According to r2SCAN meta-GGA, LiSr3NbO6 [R-3c, No. 167] has a Frohlich mass (hole) of 3.2 m_e and a Frohlich mass (electron) of 1.4 m_e.
According to r2SCAN meta-GGA, Na2PdC2 [P-3m1] has a Frohlich mass (hole) of 1.5 m_e and a Frohlich mass (electron) of 0.26 m_e.
At the r2SCAN meta-GGA level, Ca2NF [Fd-3m] shows a Frohlich mass (hole) of 6.8 m_e and a Frohlich mass (electron) of 0.49 m_e.
At the r2SCAN meta-GGA level, BiInSe2 [R3m, No. 160] shows a Frohlich mass (hole) of 0.29 m_e and a Frohlich mass (electron) of 0.28 m_e.
At the r2SCAN meta-GGA level, β-Y2Si2O7 [C2/m] shows a Frohlich mass (hole) of 3.4 m_e and a Frohlich mass (electron) of 0.56 m_e.
At the r2SCAN meta-GGA level, MgSO4 [Cmcm, No. 63] shows a Frohlich mass (hole) of 2.3 m_e and a Frohlich mass (electron) of 0.50 m_e.
At the r2SCAN meta-GGA level, WMoSe4 [P-6m2] shows a Frohlich mass (hole) of 0.92 m_e and a Frohlich mass (electron) of 0.62 m_e.
At the r2SCAN meta-GGA level, Y3InO6 [R-3, No. 148] shows a Frohlich mass (hole) of 5.3 m_e and a Frohlich mass (electron) of 0.47 m_e.
At the r2SCAN meta-GGA level, Si2SeS3 [Cm] shows a Frohlich mass (hole) of 1.9 m_e and a Frohlich mass (electron) of 0.93 m_e.
According to r2SCAN meta-GGA, TmAcW2N6 [C2/c, No. 15] has a Frohlich mass (hole) of 1.1 m_e and a Frohlich mass (electron) of 1.6 m_e.
According to r2SCAN meta-GGA, Cu3PSe4 [Pmn21] has a Frohlich mass (hole) of 0.54 m_e and a Frohlich mass (electron) of 0.089 m_e.
According to r2SCAN meta-GGA, InGa3N4 [Cm, No. 8] has a Frohlich mass (hole) of 1.2 m_e and a Frohlich mass (electron) of 0.14 m_e.